First-principles data

r²SCAN+rVV10 predicts that GaZrSe (space group P4/nmm) (plane: (0 0 1), along: 1 0 0) has an ideal shear strength of 9.7 GPa and a shear strain corresponding to the ideal shear strength of 16 %.